Calculated properties

formula  symmetry  method  result
LiCa2ReN4  P21/m  r²SCAN  V/N 13 Å3/atom
AgAsO6W  P-31c, no. 163  r²SCAN  energy above the ground-state hull 100 meV/atom; cohesive energy of the solid 4.89 eV/atom; density 6.77 g/cm^3; heat of formation with spin-orbit effects included -1.469 eV/atom
PbCoHBP2O9  P-1  r2SCAN+U  ⟨q_Bader⟩(Pb) 1.54 e; ⟨q_Bader⟩(Co) 1.50 e; ⟨q_Bader⟩(H) 0.61 e; ⟨q_Bader⟩(B) 2.46 e; ⟨q_Bader⟩(P) 3.88 e; ⟨q_Bader⟩(O) -1.54 e
Cs2F6V  Cmcm, no. 63  r2SCAN+U  V_zz at the V nucleus 8.95 ×10²¹ V/m²; quadrupole asymmetry parameter for vanadium 0.05; abs(C_Q) for V 11.2 MHz; V NQR frequency ν_NQR (highest line) 2.41 MHz
LaY3Ti4O12  Pm  r2SCAN+U  pressure derivative of the band gap -13.6 meV/GPa; theoretical band gap volume deformation potential 2.50 eV; theoretical dE_g^dir/d ln V 1.97 eV; volume scaling exponent of the magnetic moment 0.09; bulk modulus B 184 GPa
AgAuSe  C2/m, no. 12  r²SCAN  theoretical band gap 0.0 eV
LaPdRhSn2  P4/nmm, no. 129  r²SCAN  ⟨q_Bader⟩(La) 1.61 e; ⟨q_Bader⟩(Rh) -0.83 e; ⟨q_Bader⟩(Pd) -1.08 e; ⟨q_Bader⟩(Sn) 0.15 e
CaCr4O16P4  P1, no. 1  r2SCAN+U  G-modulus 45.4 GPa; elastic modulus (E) 113 GPa; Poisson's ratio 0.24; density 3.40 g/cm^3; bulk modulus B 64.1 GPa; Ranganathan–Ostoja-Starzewski anisotropy index 1.6
BaCaMgP2  Cmc21, no. 36  HSE06  theoretical E_g (direct) 1.59 eV; theoretical band gap including spin-orbit coupling 1.38 eV
V3Fe5  Im-3m  r2SCAN+SOC  spin magnetization 0.78 T
GaMnO6Te  C2/c, no. 15  r2SCAN+U  Bader volume averaged over Mn sites 8.4 Å^3; Bader volume averaged over Ga sites 6.8 Å^3; Bader volume averaged over Te sites 8.4 Å^3; Bader volume averaged over O sites 12.1 Å^3
CuFe2O12P3  R-3c, no. 167  r2SCAN+U  splitting between the top valence band and the next same-spin band 0.00 eV
AsCaO3  P-1, no. 2  r²SCAN  number of 4s electrons per arsenic atom in filled states 0.9; centroid of the occupied As 4s PDOS (E_VBM = 0) -7.32 eV; number of 4p electrons per arsenic atom in filled states 1.5; centroid of the occupied As 4p PDOS (E_VBM = 0) -4.12 eV; number of 2p electrons per oxygen atom in filled states 5.1; centroid of the occupied O 2p PDOS (E_VBM = 0) -2.61 eV
CuO4S  P-42c, no. 112  r²SCAN  m*_DOS (electrons) 4.9 m_0; effective conduction band density of states (300 K) 2.7e+20 cm^-3; ΔE to next CB (same spin) 4.83 eV; effective hole mass 4.7 m_0; valence band DOS mass 7.0 m_0; effective valence band density of states (300 K) 4.7e+20 cm^-3
HfO6Rb2U  Fm-3m, no. 225  r2SCAN shifted to the HSE06 gap  long-wavelength refractive index 2.06; ion-clamped dielectric constant 4.23; real part of the complex refractive index at 589 nm 2.12; Abbe number V_d 23; lowest photon energy with direct absorption coefficient α_dir ≥ 1 μm⁻¹ 4.29 eV; theoretical absorption onset relative to the band gap 0.56 eV
In3Sr3Zn8  Immm, no. 71  r²SCAN  V/N 22 Å3/atom